DFT results

According to r2SCAN on HSE06 geometries, a N–C defect pair (N_{i}–C_{Si}) in Si (charge 0, spin 1/2, about C1 symmetry, nucleus: Si with 4 Si at 2.32 to 2.41 Å, 2.37 Å from the atom with the most spin) has a Voronoi atomic spin population ρ of 0.038 electrons.